Calculated properties

Compound & Space group & Case & Functional & Remark & Result & measured \\
\hline
ZrZnInAl & Pmmm & - & r2SCAN & - & cell length a 4.134 Å; b-axis length 4.170 Å; lattice constant c 4.255 Å & - \\
Ir$_{2}$Rh & - & (001) slab, ~11 Å thick & PBEsol & - & cell length a 3.813 Å; b-axis length 3.813 Å; nearest-neighbor distance averaged over all atoms 2.645 Å; thickness t measured between outermost atomic centres 9.384 Å & - \\
RbScGeBr$_{6}$ & P312 & indium replacing scandium, 1 in every 6 substituted & r2SCAN & - & cell length a 7.088 Å; lattice constant c 7.605 Å; average distance from the dopant site to its 6 nearest neighbors 2.698 Å; change in cell volume per atom 0.298 % & - \\
KGeH3 & P21/m & Sn substituting for Ge, 1 in 6 & HSE06 & - & cell length a 4.872 Å; b-axis length 5.490 Å; lattice constant c 7.043 Å; average distance from the dopant site to its 3 nearest neighbors 1.803 Å; change in cell volume per atom 2.255 % & - \\
C14 TaCo$_{2}$ & - & scandium replacing tantalum, 1 in every 12 substituted & r2SCAN & - & cell length a 4.788 Å; lattice constant c 7.790 Å; average distance from the dopant site to its 16 nearest neighbors 2.846 Å; change in cell volume per atom 0.498 % & - \\
Hg$_{3}$Zn$_{3}$S$_{4}$Se$_{2}$ & Pmm2 & tellurium replacing sulfur (site 1 of 4), 1 in every 8 substituted & r2SCAN & - & cell length a 4.065 Å; b-axis length 4.081 Å; lattice constant c 17.63 Å; average distance from the dopant site to its 4 nearest neighbors 2.607 Å; change in cell volume per atom 3.162 % & - \\
La4SbAs2Te & P2/m & Se substituting for Te, 1 in 4 & r2SCAN & - & cell length a 7.734 Å; b-axis length 4.465 Å; lattice constant c 7.808 Å; average distance from the dopant site to its 6 nearest neighbors 3.194 Å; change in cell volume per atom -1.002 % & - \\
Nb$_{3}$TiC$_{2}$Ge$_{2}$ & P3m1 & zirconium replacing titanium, 1 in every 4 substituted & r2SCAN & - & cell length a 3.215 Å; lattice constant c 12.78 Å; average distance from the dopant site to its 3 nearest neighbors 2.271 Å; change in cell volume per atom 1.390 % & - \\
wolframite-type ScTaO$_{4}$ & - & silicon replacing oxygen (next to 2 Sc and 1 Ta), 1 in every 16 substituted & PBEsol & - & cell length a 4.784 Å; b-axis length 5.887 Å; lattice constant c 5.158 Å; average distance from the dopant site to its 3 nearest neighbors 2.264 Å; change in cell volume per atom 4.630 % & - \\
Ba2LaNbO6 & C2/m & - & r2SCAN & - & cell length a 10.53 Å; b-axis length 6.092 Å; lattice constant c 6.171 Å & - \\
LaPd$_{3}$Ni$_{2}$ & P6/mmm & - & r2SCAN & - & cell length a 5.336 Å; lattice constant c 4.069 Å; ρ$_{calc}$ 9.525 g cm⁻³; nearest-neighbor distance averaged over all atoms 2.640 Å; mean interatomic distance between palladium and its 8 nearest neighbouring atoms 2.610 Å & - \\
α-Nb$_{3}$Br$_{8}$ & - & - & r2SCAN+D3(BJ) & - & cell length a 7.087 Å; lattice constant c 13.04 Å; ρ$_{calc}$ 5.376 g cm⁻³; nearest-neighbor distance averaged over all atoms 2.626 Å; average layer-to-layer distance 6.518 Å & c = 12.93 Å (α); Nb3Br8 (β, R-3m): density 5.404 g/cm³ (X-ray density) \\
WMoO$_{6}$ & Pm & - & r2SCAN+rVV10 & - & cell length a 3.833 Å; b-axis length 3.721 Å; lattice constant c 7.076 Å & - \\
Al$_{2}$SnTe & I$\bar{4}$2d & - & r2SCAN & - & cell length a 6.220 Å; lattice constant c 12.53 Å & - \\
1T-PdSe2 & P-3m1 & - & r2SCAN+rVV10 & - & cell length a 3.747 Å; lattice constant c 4.918 Å & - \\
Ba3Ni2O6 & I4/mmm & - & r2SCAN & - & cell length a 3.900 Å; lattice constant c 21.59 Å & - \\
SnBiSbTe$_{4}$ & - & lead replacing bismuth in a sheet, 1 in every 4 substituted & r2SCAN & doubtful & cell length a 4.360 Å; change in the in-plane area per atom -0.554 % & - \\
AgCu$_{9}$ & Cmmm & - & r2SCAN & - & cell length a 3.654 Å; b-axis length 18.06 Å; lattice constant c 3.652 Å; ρ$_{calc}$ 9.366 g cm⁻³; nearest-neighbor distance averaged over all atoms 2.528 Å; shortest interatomic distance 2.514 Å & - \\
WIr & P4/mmm & - & r2SCAN & - & cell length a 2.757 Å; lattice constant c 3.916 Å; ρ$_{calc}$ 20.98 g cm⁻³; nearest-neighbor distance averaged over all atoms 2.757 Å; shortest interatomic distance 2.757 Å & - \\
Y$_{3}$AlN & Pm$\bar{3}$m & cobalt replacing aluminum, 1 in every 7 substituted & r2SCAN & - & cell length a 4.770 Å; average distance from the dopant site to its 12 nearest neighbors 3.341 Å; change in cell volume per atom 0.080 % & - \\
SnGe$_{2}$Si$_{4}$ & Cm & - & r2SCAN & - & cell length a 6.939 Å; b-axis length 4.006 Å; lattice constant c 23.07 Å & - \\
ZrMnGa5 & P4/mmm & - & PBEsol & - & cell length a 4.073 Å; lattice constant c 6.736 Å & - \\
TiNb$_{2}$Sb & P4$_{2}$/mmc & indium replacing antimony, 1 in every 8 substituted & r2SCAN & - & cell length a 5.251 Å; lattice constant c 5.284 Å; average distance from the dopant site to its 12 nearest neighbors 2.965 Å; change in cell volume per atom 0.302 % & - \\
Ga$_{12}$Al$_{4}$AsN$_{13}$P$_{2}$ & P3m1 & pair in the far arrangement & r2SCAN & - & cell length a 6.585 Å; lattice constant c 21.67 Å; d$_{min}$(As–As) 5.252 Å & - \\